InGa5BP7 (space group R3m), same cell size and shape as InGa5BAs7
functional: r2SCAN meta-GGA
remark: without LO-TO splitting
maximum zone-center phonon frequency (no LO-TO splitting): 661 cm^-1

MgOBr (space group C2/m)
functional: RPA@r2SCAN
formation energy per atom: -1.80 eV/atom

VTiSiC3 (space group P3m1), at 1.5 GPa
functional: DFT-LDA
DOS near E_F (about ±0.2 eV): 0.439 states/eV per atom

Cs3SO4Cl (space group P-43m)
functional: vdW-DF2
ν_H: 0.329
v_L (polycrystal): 3.396 km/s
polycrystalline shear wave velocity: 1.714 km/s
elastic-constant Debye temperature T_D: 189.0 K